Relaxed structures from a DFT study of an N vacancy near the interface of Si3N4 on GaN(1-100)

They can include metastable forms and reference structures, such as a clean host or a free molecule. Learned potentials proposed many of the starting structures, and made any amorphous part.

A periodic cell (Ga80H18N149Si50, charge -1), relaxed in r2SCAN:
297
Lattice="12.7344 0 0 0 10.3688 0 -0.7444 -0.0573 24.4299" pbc="T T T"
H 7.684 9.934 0.023
Ga 10.924 2.484 0.447
Ga 4.644 2.418 0.459
Ga 7.727 2.615 0.535
N 4.545 4.463 0.544
Ga 1.462 2.511 0.643
N 1.411 9.631 0.635
N 10.829 9.771 0.637
N 10.863 4.499 0.689
N 1.284 4.577 0.656
N 7.72 4.64 0.766
Ga 1.288 7.707 0.883
Ga 10.824 7.78 0.873
N 4.706 9.683 0.894
Ga 4.532 7.745 0.959
Ga 7.704 7.751 1.018
N 7.751 9.689 1.012
Ga 12.522 -0.004 1.497
N 9.34 1.993 1.538
N 12.521 1.95 1.523
N 3.069 1.939 1.627
N 6.201 2 1.626
Ga 2.949 5.139 1.569
Ga 9.355 0.055 1.722
Ga 6.096 5.142 1.7
Ga 9.318 5.173 1.738
Ga 12.448 5.179 1.659
Ga 3.005 10.35 1.653
Ga 6.191 0.067 1.818
N 2.896 7.086 1.781
N 12.402 7.134 1.804
N 6.092 7.077 1.868
N 9.306 7.116 1.88
Ga 9.341 2.582 3.436
Ga 12.511 2.564 3.406
N 2.959 4.526 3.443
N 12.513 9.741 3.408
Ga 3.008 2.574 3.456
Ga 6.158 2.588 3.48
N 6.121 4.526 3.529
N 9.32 4.522 3.545
N 12.489 4.519 3.484
N 2.963 9.711 3.491
N 9.354 9.743 3.546
Ga 2.926 7.748 3.58
Ga 6.118 7.767 3.642
Ga 9.32 7.781 3.648
Ga 12.471 7.781 3.586
N 6.155 9.727 3.611
Ga 1.359 -0.005 4.378
Ga 10.959 0.001 4.417
N 1.378 1.949 4.366
N 4.573 1.944 4.431
N 7.759 1.955 4.41
N 10.936 1.95 4.386
Ga 1.361 5.158 4.396
Ga 4.524 5.17 4.435
Ga 4.537 -0.006 4.454
Ga 7.761 0.006 4.469
Ga 7.721 5.173 4.455
Ga 10.918 5.165 4.456
N 1.333 7.115 4.479
N 4.511 7.121 4.511
N 7.718 7.124 4.528
N 10.909 7.12 4.529
Ga 1.375 2.573 6.231
N 1.372 4.526 6.249
N 1.365 9.716 6.227
Ga 4.563 2.585 6.272
Ga 7.748 2.583 6.267
Ga 10.932 2.571 6.252
N 4.545 4.535 6.278
N 7.724 4.53 6.288
N 10.913 4.52 6.291
Ga 1.352 7.756 6.299
Ga 4.533 7.766 6.329
Ga 7.721 7.764 6.342
Ga 10.908 7.756 6.34
N 4.537 9.72 6.281
N 7.75 9.719 6.284
N 10.948 9.715 6.259
Ga 2.94 -0.01 7.179
Ga 6.146 -0.001 7.166
Ga 9.351 -0.017 7.172
N -0.205 1.931 7.187
N 2.961 1.946 7.185
N 9.344 1.937 7.191
N 6.155 1.954 7.209
Ga -0.219 5.148 7.198
Ga 2.955 5.167 7.203
Ga 6.136 5.172 7.22
Ga 9.313 5.156 7.222
N 2.938 7.12 7.222
N 6.125 7.126 7.244
N 9.308 7.108 7.242
N 12.505 7.103 7.221
Ga -0.201 10.346 7.189
Ga -0.197 2.544 9.049
Ga 2.975 2.591 9.032
Ga 9.343 2.562 9.049
N -0.215 4.494 9.033
N 2.976 4.539 9.047
Ga -0.246 7.733 9.046
Ga 2.946 7.764 9.046
N -0.186 9.69 9.023
N 2.954 9.719 9.009
N 6.15 9.733 8.974
N 9.341 9.69 8.98
Ga 6.162 2.602 9.067
N 6.144 4.545 9.058
N 9.293 4.509 9.059
Ga 9.284 7.735 9.076
Ga 6.131 7.777 9.076
Ga 4.564 0.039 9.87
Ga 7.753 -0.01 9.875
N 1.348 7.097 9.945
N 10.888 7.052 9.935
Ga 10.931 10.297 9.909
N 1.413 1.913 9.986
N 10.943 1.883 9.967
N 4.552 1.997 10
N 7.76 1.953 9.997
Ga 1.373 5.138 9.966
Ga 10.906 5.1 9.956
Ga 4.569 5.182 10.009
Ga 7.71 5.161 10.043
N 4.529 7.134 9.976
N 7.694 7.112 10.033
Ga 1.393 10.328 9.994
N 7.755 9.689 11.637
N 4.616 9.782 11.639
N 10.944 9.588 11.682
Ga 1.456 2.524 11.833
Ga 10.971 2.46 11.83
N 10.892 4.404 11.759
N 1.4 4.469 11.784
Ga 10.831 7.647 11.76
Ga 1.296 7.732 11.754
Ga 4.487 7.825 11.782
N 1.432 9.689 11.849
Ga 7.8 2.6 11.867
Ga 4.564 2.672 11.867
N 4.598 4.618 11.867
N 7.661 4.552 11.902
Ga 7.652 7.765 11.895
Ga 6.225 0.051 12.554
N 6.172 1.974 12.649
N -0.304 6.966 12.628
Ga 9.357 10.146 12.622
N -0.099 1.843 12.738
Ga -0.239 4.961 12.718
N 2.856 7.099 12.704
Ga -0.231 10.242 12.743
N 9.382 1.731 12.792
Ga 9.325 4.963 12.809
Ga 2.939 5.163 12.772
N 9.274 6.953 12.763
Ga 3.138 10.328 12.765
N 6.004 7.375 12.92
N 3.034 1.92 12.957
Ga 6.107 5.302 13.024
H 6.161 2.161 13.655
N 3.847 9.164 14.142
H 11.972 9.867 14.126
Si 2.676 7.977 14.237
N 8.968 9.221 14.215
N -0.316 4.024 14.344
Si -0.294 7.426 14.298
N 9.303 3.857 14.38
N 3.158 4.325 14.413
Si 9.282 7.557 14.448
Si 5.461 8.555 14.366
N 6.376 9.974 14.379
Si 9.59 2.176 14.52
Si -0.099 2.365 14.452
Si 2.917 2.638 14.637
N 1.066 8.446 14.622
N 5.989 4.995 14.931
N 10.888 7.529 14.966
N 11.178 1.752 15.119
Si 7.881 10.064 15.209
N 1.409 2.106 15.365
N 0.301 6.268 15.382
N 8.428 6.311 15.447
Si 4.484 4.39 15.512
H 11.182 0.846 15.572
N 8.586 1.257 15.658
N 2.885 7.122 15.685
N 5.584 7.551 15.742
N 4.285 2.615 15.778
Si 9.177 4.674 15.85
Si -0.344 4.812 15.847
H 10.941 7.258 15.943
Si 6.766 6.252 15.99
Si 1.279 7.408 16.095
N 10.79 4.89 16.498
N 7.703 9.061 16.555
Si 4.208 7.071 16.686
H 6.755 8.707 16.65
N 2.233 0.07 16.865
N 8.267 3.617 16.941
H 1.677 4.762 16.984
N 4.265 5.323 16.991
Si 1.629 1.725 17.115
N 0.724 4.466 17.173
Si 8.623 1.913 17.332
Si 4.454 2.197 17.45
N 0.773 7.976 17.568
H 9.878 9.695 17.744
H 8.137 4.15 17.803
N 6.662 6.162 17.791
Si 1.039 9.684 17.819
N 12.049 9.94 17.901
N 4.79 0.555 18.034
Si 8.477 9.412 18.013
N 2.867 2.479 18.098
Si 10.844 5.353 18.121
N 3.847 8.073 18.059
Si 3.432 9.815 18.083
N 0.255 2.001 18.235
N 5.643 3.232 18.227
Si 5.44 5.033 18.216
N 10.112 2.108 18.297
N 10.844 7.058 18.299
N 7.72 0.645 18.365
Si 12.045 8.214 18.451
Si 11.524 1.053 18.666
Si 0.437 3.714 18.695
H 2.496 6.085 18.947
N 8.323 7.977 18.951
Si 6.184 0.237 19.093
N 9.378 5.08 19.06
N 11.687 4.314 19.18
N 2.076 9.82 19.205
Si 9.476 6.821 19.4
Si 3.513 7.009 19.435
Si 6.708 7.376 19.354
Si 10.195 3.472 19.544
N 5.987 8.96 19.511
N 5.007 6.003 19.694
Si 2.779 2.858 19.815
Si 5.763 2.784 19.929
N 1.623 4.146 19.892
N -0.173 8.38 20.073
H 5.279 8.941 20.244
N 11.109 0.521 20.331
N 4.268 3.348 20.436
Si 1.487 8.925 20.506
N 5.96 1.176 20.562
N 6.677 3.963 20.721
N 2.852 7.865 20.805
H 11.113 7.008 20.885
N 2.192 1.742 20.963
N 10.092 7.043 20.96
Si 5.023 4.78 21.119
N 6.993 7.207 21.102
H 8.537 2.397 21.188
Si 11.88 9.566 21.158
H 2.914 1.154 21.36
Si 10.735 1.896 21.393
Si 1.888 4.939 21.423
H 7.138 6.25 21.396
N -0.465 2.565 21.492
H -0.65 3.532 21.728
N 3.487 5.315 21.794
N 0.706 9.776 21.803
H 11.473 5.362 21.884
Si 7.653 3.259 21.967
Si 1.079 2.278 22.133
N 1.196 6.324 22.294
Si 5.786 1.006 22.361
Si 9.749 7.909 22.367
Si 2.652 7.396 22.477
Si 6.934 8.292 22.486
N 10.96 9.136 22.515
N 8.487 9.118 22.641
N 1.387 3.879 22.666
N 5.691 9.578 22.716
N 8.422 4.594 22.847
N 5.605 4.867 22.815
N 11.495 4.919 22.803
N 10.119 1.46 23.063
N 6.906 2.12 23.086
N 2.657 9.115 23.143
N 4.305 1.222 23.323
Si 9.812 10.146 23.307
Si 0.415 5.123 23.38
Si 4.08 5.291 23.43
Si 1.217 10.056 23.388
Si 9.946 5.185 23.521
N 1.099 1.367 23.567
Si 7.013 5.383 23.6
Si 4.127 9.888 23.565
N 3.713 6.902 23.724
N 9.818 6.856 23.685
N 6.901 7.077 23.714
H 0.154 6.898 24.012

A periodic cell (Ga80H18N149Si50, charge +1), relaxed in HSE06:
297
Lattice="12.7344 0 0 0 10.3688 0 -0.7444 -0.0573 24.4299" pbc="T T T"
Ga 4.609 2.392 0.46
N 4.542 4.46 0.528
N 10.719 9.903 0.456
Ga 1.418 2.568 0.638
Ga 7.653 2.592 0.609
N 1.328 9.645 0.612
N 1.254 4.615 0.697
N 7.653 4.607 0.726
N 10.801 4.631 0.849
Ga 10.769 7.845 0.82
Ga 1.239 7.73 0.891
Ga 4.492 7.726 0.925
Ga 7.648 7.734 0.916
N 4.639 9.665 0.882
Ga 10.87 2.743 1.02
N 7.692 9.681 0.953
Ga 12.432 0.026 1.447
N 3.015 1.947 1.597
N 6.139 1.976 1.645
N 9.255 2.014 1.635
N 12.496 1.99 1.585
Ga 2.923 5.151 1.577
Ga 2.946 10.352 1.64
Ga 9.294 0.052 1.682
Ga 6.062 5.144 1.701
Ga 12.447 5.28 1.73
N 2.857 7.098 1.748
Ga 6.137 0.037 1.802
Ga 9.202 5.253 1.782
N 6.062 7.078 1.826
N 9.246 7.181 1.835
N 12.342 7.222 1.805
N 2.939 4.537 3.439
N 12.462 9.788 3.375
Ga 2.982 2.584 3.451
Ga 6.112 2.59 3.501
Ga 12.514 2.6 3.51
N 6.097 4.531 3.522
N 12.467 4.554 3.518
N 2.925 9.723 3.472
N 9.321 9.772 3.512
Ga 9.268 2.613 3.554
N 9.27 4.556 3.565
Ga 2.9 7.761 3.567
Ga 6.092 7.769 3.617
Ga 9.278 7.811 3.629
Ga 12.432 7.83 3.6
N 6.123 9.728 3.593
Ga 1.327 0.006 4.371
Ga 4.506 -0.004 4.449
Ga 10.918 0.026 4.414
N 4.533 1.947 4.43
N 1.371 1.961 4.386
N 7.7 1.958 4.446
N 10.903 1.981 4.411
Ga 1.352 5.183 4.42
Ga 4.502 5.177 4.442
Ga 7.723 0.007 4.466
Ga 7.676 5.192 4.488
Ga 10.883 5.198 4.479
N 1.304 7.141 4.463
N 4.487 7.129 4.487
N 7.687 7.14 4.514
N 10.867 7.15 4.515
N 1.35 9.727 6.214
N 10.932 9.731 6.246
Ga 1.374 2.584 6.259
Ga 4.546 2.588 6.281
Ga 7.72 2.589 6.306
Ga 10.919 2.587 6.29
N 1.369 4.537 6.256
N 4.536 4.539 6.275
N 7.707 4.537 6.304
N 10.899 4.536 6.3
Ga 1.341 7.767 6.299
Ga 4.522 7.769 6.32
Ga 7.705 7.771 6.342
Ga 10.888 7.77 6.341
N 4.524 9.724 6.269
N 7.738 9.725 6.275
Ga -0.212 -0.016 7.187
Ga 2.93 -0.009 7.178
Ga 6.132 -0.002 7.168
Ga 9.337 -0.012 7.174
N -0.211 1.939 7.192
N 2.954 1.947 7.195
N 9.328 1.944 7.201
N 6.131 1.953 7.22
Ga 2.953 5.173 7.215
Ga 6.121 5.177 7.236
Ga 9.3 5.164 7.238
Ga 12.51 5.16 7.205
N 2.929 7.126 7.214
N 6.111 7.13 7.238
N 9.292 7.117 7.24
N 12.491 7.115 7.211
Ga 2.985 2.59 9.046
N -0.2 4.496 9.032
Ga -0.24 7.734 9.045
Ga 2.954 7.761 9.047
N -0.178 9.691 9.017
N 2.963 9.717 9.004
N 6.155 9.73 8.973
N 9.347 9.69 8.977
Ga -0.185 2.544 9.06
Ga 6.162 2.598 9.079
Ga 9.348 2.562 9.063
N 2.991 4.539 9.052
N 6.149 4.542 9.065
N 9.3 4.51 9.068
Ga 9.287 7.735 9.08
Ga 6.134 7.775 9.079
Ga 4.571 0.032 9.874
Ga 7.759 -0.015 9.876
N 1.356 7.095 9.942
N 10.895 7.053 9.935
Ga 10.939 10.295 9.904
N 1.425 1.91 9.994
N 7.764 1.948 9.998
N 10.954 1.882 9.967
N 4.558 1.991 10.012
Ga 1.389 5.136 9.969
Ga 10.921 5.1 9.952
Ga 4.583 5.178 10.023
Ga 7.716 5.158 10.05
N 4.537 7.13 9.98
N 7.698 7.11 10.037
Ga 1.405 10.324 9.991
N 7.778 9.679 11.638
N 4.64 9.769 11.641
N 10.963 9.584 11.677
Ga 1.492 2.516 11.841
Ga 11.004 2.454 11.828
N 10.934 4.398 11.751
N 1.439 4.461 11.787
Ga 10.856 7.642 11.762
Ga 1.326 7.725 11.753
Ga 4.511 7.815 11.789
N 1.465 9.68 11.847
Ga 7.82 2.591 11.864
Ga 4.595 2.663 11.876
N 7.685 4.543 11.908
N 4.638 4.61 11.884
Ga 7.676 7.757 11.9
Ga 6.247 0.036 12.552
N -0.274 6.965 12.63
Ga 9.38 10.141 12.615
N -0.061 1.823 12.739
N 6.201 1.957 12.653
Ga -0.203 4.959 12.706
N 2.884 7.082 12.702
Ga -0.204 10.227 12.725
N 9.41 1.731 12.777
Ga 9.363 4.956 12.783
Ga 2.978 5.147 12.777
N 9.297 6.938 12.768
Ga 3.167 10.315 12.77
N 6.03 7.355 12.939
N 3.079 1.911 12.979
Ga 6.152 5.291 13.044
H 6.192 2.135 13.657
N 3.892 9.138 14.137
H 12.012 9.8 14.11
Si 2.724 7.955 14.229
N 9.002 9.193 14.205
N -0.236 4.007 14.329
Si -0.258 7.435 14.296
Si -0.049 2.347 14.445
N 9.36 3.876 14.359
N 3.24 4.315 14.423
Si 9.32 7.539 14.447
Si 5.5 8.527 14.361
N 6.408 9.947 14.375
Si 9.624 2.183 14.493
N 1.12 8.433 14.628
Si 2.983 2.634 14.652
N 6.072 4.981 14.996
N 10.923 7.51 14.968
N 11.212 1.739 15.088
Si 7.914 10.032 15.183
N 1.474 2.102 15.377
N 0.331 6.272 15.385
H 11.21 0.804 15.477
Si 4.54 4.396 15.54
N 8.473 6.312 15.503
N 8.604 1.228 15.601
N 2.943 7.1 15.684
N 4.338 2.637 15.848
Si 9.244 4.676 15.843
Si -0.281 4.797 15.815
N 5.633 7.556 15.773
H 10.98 7.221 15.935
Si 6.809 6.278 16.042
Si 1.338 7.395 16.078
H 7.376 3.543 16.41
N 10.855 4.846 16.478
N 7.741 9.059 16.562
Si 4.253 7.082 16.704
H 6.775 8.774 16.686
N 2.351 0.076 16.88
N 8.293 3.567 16.854
H 1.729 4.806 16.97
N 4.333 5.335 17.007
Si 1.731 1.718 17.106
N 0.788 4.476 17.151
Si 8.681 1.889 17.25
Si 4.521 2.224 17.521
N 0.881 7.968 17.564
H 9.961 9.754 17.607
Si 1.133 9.676 17.789
N 12.142 9.923 17.758
N 6.651 6.225 17.927
Si 8.58 9.462 17.968
N 4.86 0.579 18.066
N 10.199 2.116 18.088
Si 10.961 5.344 18.079
N 3.892 8.069 18.096
Si 3.506 9.823 18.115
N 0.338 1.981 18.18
N 2.932 2.481 18.169
N 7.804 0.673 18.349
N 5.726 3.26 18.336
Si 5.425 5.045 18.286
N 10.953 7.035 18.257
Si 12.127 8.22 18.377
Si 11.595 1.039 18.47
Si 0.519 3.683 18.639
H 2.349 6.167 18.831
N 9.468 5.08 18.974
N 8.516 8.046 18.968
Si 6.271 0.238 19.066
N 11.739 4.231 19.132
N 2.127 9.831 19.219
Si 10.17 3.45 19.309
Si 6.919 7.472 19.252
Si 9.606 6.802 19.359
Si 3.417 6.975 19.406
N 6.104 8.962 19.381
N 4.734 5.778 19.726
Si 2.851 2.833 19.889
N 1.663 4.126 19.902
Si 5.976 2.68 20.016
N -0.159 8.417 20.001
N 11.109 0.492 20.086
H 5.374 8.875 20.08
H 7.845 4.138 20.388
Si 1.47 8.93 20.489
N 6.013 1.051 20.602
N 4.442 3.188 20.56
N 7.43 3.277 20.73
N 2.779 7.793 20.813
Si 10.589 1.851 21.027
H -0.588 3.398 20.961
N 10 6.888 20.989
N 6.845 7.153 20.972
Si 11.843 9.591 21.027
N 2.172 1.808 21.062
Si 4.679 4.758 21.118
H 6.737 6.2 21.27
H 10.674 6.173 21.261
H 2.846 1.219 21.536
N 12.078 2.525 21.48
Si 1.714 4.924 21.459
N 0.635 9.792 21.77
N 3.298 5.127 21.928
Si 0.916 2.281 22.128
Si 8.102 2.754 22.285
N 1.112 6.34 22.339
Si 9.722 7.892 22.307
N 10.781 9.282 22.319
Si 5.75 0.894 22.372
N 9.473 1.534 22.368
Si 6.823 8.182 22.408
H 11.495 3.852 22.513
Si 2.552 7.413 22.501
N 8.358 9.011 22.534
N 5.585 4.809 22.633
N 1.139 3.878 22.654
N 5.6 9.479 22.709
N 11.405 4.796 22.905
N 8.483 4.373 22.96
Si 9.532 10.213 23.043
N 2.554 9.105 23.15
N 6.92 1.908 23.196
N 4.271 1.171 23.315
Si 0.29 5.168 23.419
Si 4.079 5.272 23.437
Si 1.111 10.066 23.371
Si 6.998 5.237 23.505
N 0.91 1.375 23.558
Si 9.922 5.172 23.599
N 6.892 6.947 23.623
N 9.875 6.863 23.649
Si 4.055 9.842 23.562
N 3.723 6.904 23.657
H 0.001 6.859 24.052
H 6.867 9.893 24.405

A periodic cell (Ga80H18N149Si50, net moment 1 μB), relaxed in HSE06:
297
Lattice="12.7344 0 0 0 10.3688 0 -0.7444 -0.0573 24.4299" pbc="T T T"
Ga 4.674 2.397 0.452
Ga 7.768 2.545 0.495
N 4.57 4.458 0.52
Ga 10.928 2.423 0.552
N 1.406 9.607 0.621
Ga 1.443 2.522 0.661
N 1.292 4.57 0.696
N 7.694 4.569 0.677
N 10.833 9.665 0.705
N 10.832 4.445 0.767
Ga 1.269 7.683 0.914
Ga 4.549 7.725 0.929
Ga 7.713 7.675 0.941
Ga 10.824 7.703 0.929
N 4.712 9.662 0.864
N 7.758 9.62 0.978
Ga 12.524 10.327 1.529
N 3.078 1.919 1.59
N 9.329 1.926 1.573
N 12.533 1.911 1.577
N 6.231 1.96 1.597
Ga 2.953 5.122 1.573
Ga 3.015 10.325 1.639
Ga 6.114 5.106 1.676
Ga 9.272 5.114 1.738
Ga 12.442 5.134 1.702
N 2.907 7.073 1.748
Ga 9.342 10.355 1.744
Ga 6.208 0.022 1.792
N 6.103 7.041 1.83
N 9.273 7.051 1.88
N 12.408 7.091 1.85
Ga 3.015 2.547 3.442
Ga 12.517 2.531 3.448
N 2.97 4.502 3.437
N 12.52 9.708 3.43
Ga 9.334 2.54 3.46
Ga 6.173 2.553 3.464
N 6.129 4.494 3.505
N 12.491 4.483 3.521
N 2.969 9.689 3.475
N 9.302 4.481 3.551
Ga 2.935 7.724 3.567
Ga 6.128 7.733 3.614
Ga 9.305 7.734 3.647
Ga 12.472 7.75 3.622
N 6.161 9.696 3.588
N 9.349 9.697 3.561
N 1.398 1.923 4.375
N 4.582 1.919 4.413
N 7.753 1.919 4.422
N 10.933 1.915 4.405
Ga 1.372 5.131 4.406
Ga 4.536 5.142 4.425
Ga 1.371 10.338 4.385
Ga 4.547 10.336 4.441
Ga 10.957 10.335 4.429
Ga 7.714 5.14 4.464
Ga 10.907 5.131 4.464
N 1.351 7.09 4.481
N 4.521 7.096 4.49
N 7.707 7.091 4.53
N 10.898 7.087 4.536
Ga 7.756 10.339 4.474
Ga 1.388 2.553 6.239
N 1.375 9.695 6.232
Ga 10.935 2.546 6.266
Ga 4.571 2.563 6.263
Ga 7.748 2.558 6.275
N 1.384 4.506 6.256
N 4.554 4.515 6.269
N 7.723 4.506 6.295
N 10.913 4.497 6.3
Ga 1.364 7.735 6.303
Ga 4.541 7.744 6.316
Ga 7.72 7.74 6.343
Ga 10.906 7.731 6.346
N 4.544 9.701 6.27
N 7.751 9.695 6.29
N 10.951 9.691 6.269
N -0.195 1.914 7.192
N 2.974 1.929 7.189
N 6.154 1.935 7.213
N 9.345 1.917 7.2
Ga -0.212 5.13 7.195
Ga 2.968 5.149 7.203
Ga 9.313 5.135 7.227
Ga 6.138 5.153 7.223
N 2.952 7.104 7.222
N 6.125 7.108 7.246
N 9.306 7.089 7.249
N 12.511 7.086 7.221
Ga -0.194 10.327 7.191
Ga 2.951 10.342 7.178
Ga 6.147 10.348 7.168
Ga 9.353 10.331 7.176
Ga 2.986 2.581 9.035
N -0.203 4.485 9.033
Ga -0.237 7.723 9.045
Ga 2.958 7.753 9.046
N -0.178 9.68 9.028
N 2.964 9.71 9.011
N 6.155 9.722 8.979
N 9.348 9.679 8.987
Ga -0.186 2.533 9.052
Ga 6.165 2.59 9.068
Ga 9.349 2.55 9.053
N 2.991 4.53 9.05
N 6.149 4.534 9.063
N 9.298 4.499 9.066
Ga 9.289 7.724 9.079
Ga 6.135 7.766 9.077
Ga 4.57 0.031 9.873
Ga 7.76 -0.018 9.874
Ga 10.917 5.095 9.946
N 10.896 7.049 9.941
N 1.358 7.093 9.948
Ga 10.939 10.29 9.911
N 1.424 1.909 9.995
N 7.765 1.946 9.999
N 10.953 1.877 9.972
N 4.558 1.991 10.011
Ga 1.386 5.133 9.959
Ga 4.581 5.175 10.016
Ga 7.713 5.155 10.043
N 4.537 7.128 9.987
N 7.697 7.107 10.04
Ga 1.403 10.323 9.993
N 7.766 9.689 11.642
N 4.622 9.781 11.645
N 10.953 9.592 11.692
Ga 1.47 2.527 11.839
Ga 10.983 2.464 11.828
N 10.911 4.407 11.75
N 1.42 4.472 11.782
Ga 1.309 7.739 11.753
Ga 10.841 7.651 11.763
Ga 4.494 7.825 11.789
Ga 7.806 2.6 11.86
Ga 4.574 2.673 11.875
N 4.62 4.621 11.884
N 7.667 4.553 11.907
Ga 7.659 7.767 11.897
N 1.442 9.696 11.855
Ga 6.233 0.049 12.546
N 6.183 1.971 12.648
N -0.289 6.972 12.632
Ga 9.366 10.155 12.624
Ga -0.223 4.973 12.697
N 2.864 7.103 12.71
Ga -0.22 10.252 12.748
N 9.39 1.747 12.791
N -0.086 1.856 12.751
Ga 9.343 4.97 12.782
Ga 2.955 5.168 12.766
N 9.278 6.953 12.768
Ga 3.146 10.337 12.769
N 6.011 7.376 12.939
N 3.046 1.933 12.986
Ga 6.13 5.306 13.045
H 6.174 2.146 13.653
N 3.858 9.167 14.139
H 11.969 9.885 14.138
Si 2.685 7.986 14.233
N 8.968 9.215 14.211
N -0.273 4.057 14.335
Si -0.284 7.445 14.295
N 9.318 3.901 14.365
N 3.189 4.352 14.419
Si 9.287 7.56 14.443
Si 5.469 8.559 14.358
N 6.38 9.978 14.373
Si 9.592 2.211 14.509
Si -0.088 2.395 14.455
N 1.075 8.473 14.611
Si 2.927 2.67 14.658
N 6.033 5.009 14.996
N 10.894 7.536 14.952
N 11.179 1.799 15.119
Si 7.884 10.06 15.189
N 1.415 2.15 15.394
N 0.302 6.321 15.423
Si 4.492 4.433 15.534
N 8.433 6.342 15.496
H 11.185 0.887 15.557
N 8.586 1.253 15.627
N 2.884 7.169 15.706
N 4.281 2.67 15.828
Si 9.204 4.71 15.845
Si -0.32 4.842 15.827
N 5.588 7.588 15.763
H 10.953 7.325 15.94
Si 6.768 6.315 16.042
Si 1.281 7.484 16.102
H 7.349 3.556 16.413
N 10.812 4.896 16.479
N 7.701 9.078 16.558
Si 4.208 7.131 16.703
H 6.732 8.807 16.685
N 2.238 0.143 16.924
N 8.263 3.593 16.862
H 1.672 4.838 17.003
N 4.283 5.385 16.991
Si 1.625 1.79 17.146
N 0.733 4.492 17.165
Si 8.641 1.92 17.291
Si 4.435 2.262 17.497
N 0.784 8.075 17.569
H 9.908 9.822 17.604
N 6.608 6.273 17.914
Si 1.044 9.767 17.876
N 4.785 0.62 18.047
Si 8.531 9.508 17.962
N 12.052 10.014 17.952
Si 10.891 5.437 18.067
N 3.845 8.118 18.089
Si 3.435 9.863 18.119
N 10.114 2.165 18.245
N 2.857 2.542 18.157
N 7.738 0.707 18.319
N 0.243 2.05 18.277
N 5.64 3.303 18.27
Si 5.378 5.093 18.266
N 10.892 7.123 18.26
Si 12.066 8.287 18.455
Si 11.499 1.105 18.722
Si 0.437 3.762 18.681
H 2.332 6.215 18.807
N 9.377 5.192 18.914
Si 6.207 0.284 19.041
N 8.463 8.115 18.974
N 11.66 4.343 19.154
Si 10.076 3.592 19.341
Si 6.871 7.526 19.268
N 2.092 9.861 19.264
Si 9.551 6.882 19.375
Si 3.4 7.011 19.403
N 6.041 9.011 19.387
N 4.728 5.834 19.718
Si 5.864 2.748 19.94
Si 2.766 2.903 19.874
N 1.611 4.222 19.901
H 7.683 4.276 20.018
N -0.195 8.428 20.073
H 5.364 8.938 20.14
N 10.965 0.531 20.362
N 5.993 1.135 20.544
N 4.35 3.241 20.517
Si 1.443 8.929 20.523
N 7.217 3.568 20.579
N 2.77 7.81 20.812
H 11.988 3.376 20.908
N 2.01 1.863 20.977
N 9.97 6.893 20.999
N 6.869 7.222 20.988
Si 4.69 4.791 21.11
H 2.489 1.009 21.204
H 10.667 6.178 21.216
Si 11.821 9.578 21.165
H 6.828 6.26 21.279
Si 10.405 1.818 21.55
Si 1.711 4.986 21.47
N 11.937 2.606 21.567
N 0.662 9.819 21.797
N 3.306 5.171 21.921
Si 8.128 2.991 21.98
Si 0.832 2.33 22.133
Si 5.844 0.96 22.327
N 1.144 6.392 22.377
Si 9.76 7.822 22.384
Si 6.919 8.237 22.447
H 11.552 3.941 22.461
Si 2.592 7.448 22.512
N 10.947 9.065 22.522
N 1.134 3.917 22.631
N 5.586 4.833 22.626
N 8.488 9.021 22.655
N 5.7 9.54 22.687
N 8.491 4.486 22.851
N 11.438 4.88 22.873
N 7.072 2.006 22.999
N 2.637 9.167 23.115
N 4.388 1.217 23.318
N 10.149 1.308 23.253
Si 0.306 5.203 23.437
Si 4.091 5.288 23.432
Si 9.817 10.014 23.405
Si 1.169 10.088 23.385
N 0.934 1.395 23.547
Si 7.017 5.263 23.478
Si 4.146 9.889 23.542
Si 9.944 5.139 23.595
N 6.901 6.968 23.626
N 9.846 6.805 23.728
N 3.753 6.924 23.662
H -0.015 6.817 24.09
H 6.964 9.833 24.427
